DFT results

W2CTa (space group R-3m, No. 166), In substituting for Ta, 1 in 7 / DFT (r2SCAN) / density of states within about 0.4 eV of the Fermi level: 0.459 states/eV per atom
Si3CSn2 (space group P3m1, No. 156), neutral native Si interstitial, 24-atom cell / LAK / density of states within about 0.4 eV of the Fermi level: 0.187 states/eV per atom
Nb2CN (space group Amm2, No. 38) / optB88-vdW / density of states within about 0.4 eV of the Fermi level: 0.504 states/eV per atom
HfZr6C2N5 (space group P1, No. 1), neutral N vacancy defect (site 5 of 5), 28-atom cell / DFT (PBE) / density of states within about 0.4 eV of the Fermi level: 0.285 states/eV per atom
Ta2NbN3 (space group P-6, No. 174), Zr substituting for Ta (3-fold site), 8.33% Zr / rev-vdW-DF2 / density of states within about 0.4 eV of the Fermi level: 0.101 states/eV per atom
RuCuAl12 (space group Amm2, No. 38), Zn substituting for Al (next to 9 Al and 2 Ru), 1 in 48 / DFT (r2SCAN) / density of states within about 0.4 eV of the Fermi level: 0.378 states/eV per atom
WC-type NbN (space group P-6m2, No. 187), C substituting for N, under -0.5% of biaxial strain in the (0001) plane, 5.56% C / DFT (r2SCAN) / density of states within about 0.4 eV of the Fermi level: 0.164 states/eV per atom
1H-CaAlSi, Ge substituting for Si, 1 in 8 / DFT (PBEsol) / density of states within about 0.4 eV of the Fermi level: 0.356 states/eV per atom
Nb3Ga2 (space group P4/mbm), Hf substituting for Nb (4-fold site), 1 in 18 / DFT (r2SCAN) / density of states within about 0.4 eV of the Fermi level: 0.421 states/eV per atom
ScTaPd6 (space group P4/mmm, No. 123), Zr substituting for Sc, 1 in 4 / DFT (PBEsol) (remark: doubtful) / density of states within about 0.4 eV of the Fermi level: 0.327 states/eV per atom
HgBa2CuO4 (space group P4/mmm, No. 123) / PBEsol+U / density of states within about 0.4 eV of the Fermi level: 0.108 states/eV per atom
GaAlNAs (space group P3m1, No. 156), Mg substituting for Ga (3-fold site), 25% Mg / DFT (PBE) (remark: doubtful) / density of states within about 0.4 eV of the Fermi level: 0.175 states/eV per atom
TaSiC2 (space group P6_3mc, No. 186), P substituting for C (next to 3 Si and 1 Ta), 1 in 16 / RPBE / density of states within about 0.4 eV of the Fermi level: 0.336 states/eV per atom
Ge3C (space group P3m1), neutral C vacancy, 36-atom cell / GFN1-xTB (tight binding) / density of states within about 0.4 eV of the Fermi level: 0.134 states/eV per atom
CSi9 (space group I-4m2, No. 119), neutral C vacancy defect, 50-atom cell / DFT (PBE) / density of states within about 0.4 eV of the Fermi level: 0.143 states/eV per atom
TaWMo (space group I4mm, No. 107) / DFT (LDA) / density of states within about 0.4 eV of the Fermi level: 0.460 states/eV per atom
Mg6CuSb (space group Amm2, No. 38), Cd substituting for Mg (next to 2 Cu and 10 Mg), 8.33% Cd / DFT (r2SCAN) / density of states within about 0.4 eV of the Fermi level: 0.308 states/eV per atom
Ag10Cu2Sn3Sb (space group Pm, No. 6) / DFT (PBEsol) / density of states within about 0.4 eV of the Fermi level: 0.260 states/eV per atom
Pd3PtAs8 (space group R-3, No. 148) / DFT (r2SCAN) / density of states within about 0.4 eV of the Fermi level: 0.164 states/eV per atom / energy of mixing from PtAs2 and PdAs2 in the Pa-3 structure: 0.806 meV/atom
Ti5Ga3 (space group P6_3/mcm, No. 193) / MS2 / density of states within about 0.4 eV of the Fermi level: 0.893 states/eV per atom
Hf3ReS8 (space group P-6m2), Sb substituting for Hf (site 1 of 2), 1 in 9 / vdW-DF2 / density of states within about 0.4 eV of the Fermi level: 0.306 states/eV per atom
BaSrTiRuO6 (space group P4mm, No. 99) / DFT (r2SCAN) / density of states within about 0.4 eV of the Fermi level: 0.161 states/eV per atom / spin polarisation near the Fermi level: -61.66 % / largest spin moment on one atom: 1.434 μB
TaWN2 (space group Pmm2, No. 25) / DFT (r2SCAN) / density of states within about 0.4 eV of the Fermi level: 0.375 states/eV per atom
Pt (space group Cmcm, No. 63) / DFT (LDA) / density of states within about 0.4 eV of the Fermi level: 1.560 states/eV per atom